Simulation summary

BiSb3S4Te2 (space group Cm) by GAM (remark: doubtful: it includes the strain energy of another functional's geometry) -> energy of formation -0.10 eV/atom
palladium manganese oxide PdMnO2 (space group R-3m) by PBEsol (remark: doubtful) -> elastic constant C44 53.57 GPa, Poisson's ratio (Hill average) 0.330, longitudinal speed of sound in a polycrystal 6.210 km/s, transverse speed of sound in a polycrystal 3.127 km/s, elastic Debye temperature 477.8 K
rubidium gold selenide RbAu3Se2 (space group P-3m1) by PBEsol -> lowest optical phonon at the zone centre (negative if imaginary) 36.11 cm⁻¹
zinc mercury selenide ZnHgSe2 (space group Cm) by LDA -> volume 24.8 Å³/atom
B5N4P (space group I-4), [001] axis strained uniaxially by +2.4% by r2SCAN -> lattice constant a 6.024 Å, lattice constant c 3.915 Å, density 3.297 g/cm³, mean distance to the nearest neighbour 1.623 Å, shortest distance from B to its first shell of neighbours 1.594 Å, longest distance from B to its first shell of neighbours 1.848 Å
intermetallic ScIrRhGa (space group F-43m), using the ScIrCoGa cell parameters by HSE06 -> density of states within about 0.2 eV of the Fermi level 0.081 states/eV per atom
ScCuSi (space group P63/mmc), -0.8% biaxial strain in the (0001) plane by PBEsol -> lowest optical phonon at the zone centre (negative if imaginary) -158.3 cm⁻¹
vanadium tungsten nitride V5WN6 (space group P-62m) by vdW-DF-cx -> density of states within about 0.4 eV of the Fermi level 0.248 states/eV per atom
intermetallic LaCuIn (space group P6_3/mmc) by SCAN+rVV10 (remark: doubtful: it relaxed to a cell whose proportions differ from the given one's by over 8%) -> energy of formation -0.45 eV/atom
wurtz-kesterite Ag2ZnSiS4, (010) biaxial strain, ε_∥ = +3%, ε_⊥ = 0 by PBEsol -> static permittivity 10.3
OsHCl6 (space group C2/m), at p = 2 GPa by r²SCAN+D3(BJ) -> lattice constant a 5.960 Å, lattice constant b 10.13 Å, lattice constant c 5.909 Å, density 4.088 g/cm³, mean distance to the nearest neighbour 1.999 Å, mean distance from the Cl site to its first shell of neighbours 2.029 Å
GaScAl2N4 (space group Cm) by WC -> computed smallest direct gap 2.037 eV
Ag2SnSTe2 (space group P3m1) by optB88-vdW -> density of states within about 0.2 eV of the Fermi level 0.672 states/eV per atom
rubidium potassium sodium selenide RbKNa2Se2 (space group P4mm) by r²SCAN+D4 -> computed band gap 2.60 eV
TaNbCTe2 (space group C2/m) by rVV10 (remark: without LO-TO splitting) -> top optical phonon 549 cm-1
Rb4OBrI (space group I4mm) by optB88-vdW -> mean electron mass 0.33 m_e
Ta4TiCN4 (space group P3m1) by HSE06 -> density of states within about 0.2 eV of the Fermi level 0.184 states/eV per atom, spin polarisation near the Fermi level 20.76 %, largest spin moment on one atom 0.524 μB
yttrium scandium gallium nitride YSc2GaN4 (space group Cmmm), biaxial ε_∥ = -2.4%, (001) plane by PBEsol -> volume 11.2 Å³/atom
GaSnSb (space group P-3m1), -1.5% uniaxial strain along [1-100] by PBEsol -> computed band gap 0.00 eV
Ba4SbBiO (space group I4mm) by r2SCAN -> volume 37.4 Å³/atom
cadmium oxide CdO (space group F-43m) by PBE0-1/3 -> computed band gap 2.35 eV; vs experimental value: CdO (Fm-3m): optical gap = 2.5 eV
Rb2MgSiTe4 (space group I-42m) by HSE06 -> lowest optical phonon at the zone centre (negative if imaginary) 44.83 cm⁻¹
intermetallic MgYZn2Hg (space group I-4m2) by r2SCAN (remark: without LO-TO splitting) -> top optical phonon 245 cm-1
Lu2Si2S7 (space group C2/m) by HSE06+BSE -> refractive index at 589 nm with excitons 2.651